DFT results

- MoSi (P213): DFT (LDA) DOS within ~0.2 eV of EF 0.682 states/eV per atom
- tetragonal MgCo2Al3 (P4/mmm): HSEsol DOS within ~0.2 eV of EF 0.273 states/eV per atom
- Hf3Au2 (I4/mmm): r²SCAN+SOC DOS within ~0.2 eV of EF 0.995 states/eV per atom
- monoclinic InAl3N3Sb (Pm), lattice parameters set to InAl3N3As values: DFT-HSE06 DOS within ~0.2 eV of EF 0.101 states/eV per atom
- hexagonal ordered Hf0.5Ti0.5B2 (P6/mmm): revTPSS DOS within ~0.2 eV of EF 0.133 states/eV per atom
- D022 VPt3 (I4/mmm), ε_[110] = +0.75%, uniaxial: DFT-HSE06 DOS within ~0.2 eV of EF 0.596 states/eV per atom, spin polarization P close to the Fermi level 55.69 %, highest spin magnetic moment among all atomic sites 1.912 Bohr magnetons, strain energy 0.822 meV/atom, uniaxial normal stress (compression negative) 2.260 GPa; vs observed: unstrained VPt3 (phase not stated): ordered moment 1 μB (for V, 1.7 K, atomically ordered)
- tetragonal CaCuPtSi2 (I-4m2), biaxial ε∥ = +2.4%, (001) plane: DFT (LDA) DOS within ~0.2 eV of EF 0.437 states/eV per atom
- Ti6PdPb (Pm-3): DFT (LDA) (remark: doubtful: the average over energy may be far from the value at the Fermi level itself, and can even change the other way) DOS within ~0.2 eV of EF 1.032 states/eV per atom
- Ti2CSi MAX phase, biaxial ε∥ = +1.5%, (0001) plane: DFT-PBEsol (remark: doubtful) DOS within ~0.2 eV of EF 0.382 states/eV per atom
- ScNbB2 (Amm2): r²SCAN+D3(BJ) DOS within ~0.2 eV of EF 0.536 states/eV per atom, average vF 3.637 10⁵ m/s, directionally averaged bare plasma frequency 4.374 eV, directionally averaged resistivity–mean free path product 11.57 10⁻¹⁶ Ω m²
- tetragonal HfGaAl2 (I4/mmm): DFT (LDA) DOS within ~0.2 eV of EF 0.281 states/eV per atom, average vF 7.285 10⁵ m/s
- trigonal B4N2PAs (P3m1): MS-B86bl DOS within ~0.2 eV of EF 0.051 states/eV per atom
- hexagonal MnAgGa (P6_3/mmc), lattice parameters set to MnCuGa values: DFT-r2SCAN DOS within ~0.2 eV of EF 0.492 states/eV per atom, spin polarization P close to the Fermi level -56.91 %, highest spin magnetic moment among all atomic sites 3.715 Bohr magnetons
- tetragonal Au2Cu2SnBi (I4mm): r²SCAN+rVV10 DOS within ~0.2 eV of EF 0.297 states/eV per atom
- trigonal NbMoSi2 (P3m1), lattice parameters set to NbMoAs2 values: mBEEF DOS within ~0.2 eV of EF 0.592 states/eV per atom
- tetragonal Zn5AgSi (P4/mmm): DFT (LDA) DOS within ~0.2 eV of EF 0.239 states/eV per atom
- orthorhombic ordered RhCd0.5Hg1.5 (Cmmm): SCAN DOS within ~0.2 eV of EF 0.359 states/eV per atom
- tetragonal Pd2NiGa (P4/mmm): DFT-PBEsol DOS within ~0.2 eV of EF 0.894 states/eV per atom, average vF 2.739 10⁵ m/s, spin polarization P close to the Fermi level -31.49 %, Voigt–Reuss–Hill shear modulus 60.70 GPa, Young's modulus (Voigt–Reuss–Hill average) 164.5 GPa, elastic stiffness constant C11 252.2 GPa
- Nb2CuCS2 (P3m1), -0.5% biaxial strain in the (11-20) plane: rev-vdW-DF2 DOS within ~0.2 eV of EF 0.275 states/eV per atom
- tetragonal PbGe7 (P-4m2): DFT-PBEsol DOS within ~0.2 eV of EF 0.093 states/eV per atom, Voigt–Reuss–Hill shear modulus 32.71 GPa, Young's modulus (Voigt–Reuss–Hill average) 82.60 GPa, elastic stiffness constant C11 102.2 GPa, elastic stiffness constant C12 32.57 GPa, elastic stiffness constant C13 40.55 GPa
- tetragonal LaRu2Si2N (I4/mmm), ε_[110] = -3%, uniaxial: DFT-r2SCAN DOS within ~0.2 eV of EF 0.289 states/eV per atom, strain energy 9.295 meV/atom, uniaxial normal stress (compression negative) -6.317 GPa
- hexagonal Ti4CuInC2 (P-6m2): DFT-PBEsol DOS within ~0.2 eV of EF 0.764 states/eV per atom
- hexagonal Ta3ZrN4 (P-6m2), lattice parameters set to Ta3NbN4 values: DFT-HSE06 DOS within ~0.2 eV of EF 0.192 states/eV per atom
- Hf2BSe (R3m), on the lattice of Hf2CSe: optB88-vdW DOS within ~0.2 eV of EF 0.417 states/eV per atom, average vF 4.318 10⁵ m/s
- rhombohedral NaFePb2O6 (R3): rev-vdW-DF2+U DOS within ~0.2 eV of EF 0.203 states/eV per atom, spin polarization P close to the Fermi level 69.58 %, highest spin magnetic moment among all atomic sites 3.301 Bohr magnetons
- cubic ScPtPdIn (F-43m), biaxial ε∥ = -1.2%, (111) plane: r²SCAN+SOC DOS within ~0.2 eV of EF 0.450 states/eV per atom, average vF 6.797 10⁵ m/s, strain energy 4.191 meV/atom, mean in-plane stress (negative in compression) -3.237 GPa
- cubic TiW (Fd-3m): DFT-PBEsol DOS within ~0.2 eV of EF 1.516 states/eV per atom, average vF 4.102 10⁵ m/s
- hexagonal Ti4AuSiN2 (P-6m2): DFT-PBEsol DOS within ~0.2 eV of EF 0.438 states/eV per atom, Voigt–Reuss–Hill shear modulus 94.19 GPa, Young's modulus (Voigt–Reuss–Hill average) 243.4 GPa, elastic stiffness constant C11 298.2 GPa, elastic stiffness constant C12 125.9 GPa, elastic stiffness constant C13 143.8 GPa
- Y2Si (Cmcm): DFT (LDA) DOS within ~0.2 eV of EF 0.688 states/eV per atom
- cubic SrAg2Y (Fm-3m), lattice parameters set to SrMg2Y values: TPSS DOS within ~0.2 eV of EF 0.925 states/eV per atom, average vF 4.699 10⁵ m/s
- dhcp palladium: DFT-r2SCAN DOS within ~0.2 eV of EF 2.093 states/eV per atom, average vF 2.395 10⁵ m/s
- tetragonal diplatinum silicide: DFT-HSE06 DOS within ~0.2 eV of EF 0.208 states/eV per atom, average vF 12.47 10⁵ m/s